{"compound": "amorphous HfO2 with 6.7 OH per nm²", "system": "(cyclopentadienyl)tris(dimethylamido)hafnium adsorbed on a full inhibitor layer of pivalic acid (bound by tBuCOOH + OH* → C5H9O2* + H2O; 3.3 per nm²), less one molecule per cell,, 1.19 nm² cell", "method": "transition-state theory on rev-vdW-DF2//r2SCAN+rVV10", "remark": "not checked against measurements; one patch of a glass that a learned potential made; with estimated vibrations", "activation energy for molecular desorption from the Arrhenius equation at 250 °C [eV]": 0.77, "log10 of the rate constant for non-dissociative desorption in s⁻¹ at 150 °C": 9.9, "log10 of the rate constant for non-dissociative desorption in s⁻¹ at 250 °C": 11.7, "log10 of the rate constant for non-dissociative desorption in s⁻¹ at 350 °C": 12.8}
{"compound": "amorphous Al2O3 surface with OH at an areal density of 7.2 nm⁻²", "system": "F atom (in CHF2; bonded to C; one of 2 alike) of reacted CF2 (turned into CH2F2O (with H2O from the slab, with no bond to the surface)), at a coverage of 0.90/nm²", "method": "r2SCAN on r2SCAN+rVV10 geometries", "remark": "one small patch, and a learned potential made the glass; the surface is metastable, as it has a lower form; other products may be lower", "ground-state Bader charge of F [e]": -0.67, "Bader charge on core-ionised F, counting the hole's positive charge [e]": 0.07, "Bader electron gain ΔN of the adsorbate in response to core ionization (overestimates the transferred charge)": 0.18}
{"compound": "gaseous TeO2F⁺", "system": "singlet, rearranged, cation of: fluorodioxotellurium", "method": "ωB97X-D3(BJ)", "harmonic vibrational frequency of mode 1 of 6 (ascending order) [cm-1]": 241, "harmonic vibrational frequency of mode 2 of 6 (ascending order) [cm-1]": 241, "harmonic vibrational frequency of mode 3 of 6 (ascending order) [cm-1]": 589, "harmonic vibrational frequency of mode 4 of 6 (ascending order) [cm-1]": 711, "harmonic vibrational frequency of mode 5 of 6 (ascending order) [cm-1]": 754, "harmonic vibrational frequency of mode 6 of 6 (ascending order) [cm-1]": 960}
{"compound": "surface reaction SiH(CH3)3_ads → Si(CH3)3_ads + H_ads on single-crystal Co(0001)", "method": "rev-vdW-DF2", "remark": "not checked against measurements", "ΔE_rxn (species adsorbed separately) [eV]": -1.03}
{"compound": "cubic Si", "space_group": "Fd-3m, cubic", "system": "O interstitial at the perfect 60° dislocation, Burgers vector 1/2⟨110⟩, line along ⟨110⟩, glide plane (111), core structure: glide set, with a 5/7 ring and its core atoms paired along the line, one defect per 15.4 Å of line", "method": "DFT (r2SCAN)", "remark": "this method missed its lab check", "binding energy to the dislocation (positive = attractive) at a Fermi level 0.21 eV above the VBM [eV]": 1.44, "binding energy to the dislocation (positive = attractive) at a Fermi level 0.34 eV above the VBM [eV]": 1.44}
{"compound": "HF2⁻ attack on the phosphosilicate glass (PSG) model cluster PO(OH)2-OSi(OH)3 in water with rupture of the P–O bond", "system": "3 added explicit waters, c(etchant) = 1 mol/L, along the associative path", "method": "ωB97M-V/C-PCM//B3LYP-D4", "remark": "this method missed its lab check", "effective activation Gibbs energy at 25 °C (maximum rise above the lowest preceding minimum, reactants included) [kJ/mol]": 103.0, "per-bond log10 TST rate (rate in s⁻¹) for 1 M etchant at T = 25 °C": -5.2}
{"compound": "(001) slab of Hf0.5Zr0.5O2 in the monoclinic P21/c phase between shorted Mo(110) capacitor plates", "system": "8 cation planes thick, ordered alloy, clamped to the polar phase's lattice, twofold axis a along the polar phase's long axis, bcc Mo strained to fit the film, abrupt single-domain model, at the wider of its two interfaces", "method": "r2SCAN+rVV10", "remark": "not checked against measurements", "number of contacts per unit area between film O and electrode Mo atoms [per nm²]": 12.6, "length of the shortest contact between oxygen in the film and molybdenum in the electrode [angstrom]": 2.08, "average O–Mo contact length (O in the film, Mo in the electrode) [angstrom]": 2.20, "number of contacts per unit area between film Hf and electrode Mo atoms [per nm²]": 11.4, "length of the shortest contact between hafnium in the film and molybdenum in the electrode [angstrom]": 2.83, "average Hf–Mo contact length (Hf in the film, Mo in the electrode) [angstrom]": 3.20}
{"compound": "NbRh", "space_group": "P4/mmm", "system": "r2SCAN structure", "method": "r2SCAN with spin–orbit coupling", "remark": "the lattice has imaginary phonons at 295 K in one or more functionals", "ballistic-limit conductance per cross-sectional area, current crossing the (001) plane [×10¹⁵ S/m²]": 1.16, "ballistic-limit conductance per cross-sectional area, current crossing the (100) plane [×10¹⁵ S/m²]": 1.18, "ballistic-limit conductance per cross-sectional area, current crossing the (110) plane [×10¹⁵ S/m²]": 1.27, "ballistic-limit conductance per cross-sectional area, current crossing the (101) plane [×10¹⁵ S/m²]": 1.30, "ballistic-limit conductance per cross-sectional area, current crossing the (111) plane [×10¹⁵ S/m²]": 1.33}
{"compound": "hydroxylated tetragonal SrTiO3(001), SrO-ended, with 3.3 OH that bridge two Sr and 3.3 lattice OH per nm²", "system": "surface Ti atom (bonded to 6 O; 3.6 Å below the surface's top heavy atom; one of 4 alike)", "method": "r2SCAN ΔSCF on r2SCAN+rVV10 geometries", "remark": "its lab check passed, but had no case like this; the real surface's full reconstruction is left out; the surface is metastable, as it has a lower form; its calibration, in a metal, may not carry over; less sure for a transition metal in a compound", "Ti 2p3/2 BE (vs. E_vac, one-point calibration to experiment) [eV]": 460.59}
{"compound": "wet-etch step in which aqueous OH⁻ breaks the Si-H bond of SiGe (modeled as the cluster Si(GeH3)3-H)", "system": "3 added explicit waters, c(etchant) = 1 mol/L, along the associative path", "method": "r2SCAN-D4/SMD//B3LYP-D4", "remark": "this method missed its lab check; in ωB97M-V/SMD it lies below a neighboring minimum, so is no barrier from that side", "ΔG‡ for H transfer via TS3 measured from the separated reactants at 25 °C [kJ/mol]": 48.3}
{"compound": "amorphous InGaZnO4 (cooled at 3 K/ps)", "system": "O vacancy holding one H (charge 0; as H on metal; the missing O was bonded to 1 In, 1 Ga and 2 Zn; nearest metals Ga at 1.8 Å, Zn at 2.1 Å, In at 2.4 Å, Zn at 2.5 Å and Ga at 3.5 Å)", "method": "LAK on r2SCAN geometries", "remark": "not checked against measurements; a learned potential made the glass; it may ionize in a larger cell; this form is never the stable one in HSE06", "In, Ga and H hyperfine-induced ESR width (SD of the full spectrum about its centre) [mT]": 68.0, "standard deviation of the full EPR spectrum due to In, Ga and H hyperfine splittings excluding the largest-contributing nucleus [mT]": 20.7, "spin delocalization (participation ratio, fraction of the ~170-atom cell)": 0.043}
{"compound": "adsorbate-free Rh(111)", "system": "S atom (in F3S; bonded to 3 F, and to Rh of the surface) of reacted SF6 (split into F3S (on Rh) and 3 × F (on Rh)), at a coverage of 1.01/nm²", "method": "r2SCAN+rVV10", "remark": "other products may be lower", "shortest S–F bond length [angstrom]": 1.57, "maximum bond distance r_max(S–F) [angstrom]": 1.59, "adsorbate–surface S–Rh bond length [angstrom]": 2.55, "vertical offset Δz from the highest non-H atom of the pre-adsorption surface [angstrom]": 2.5}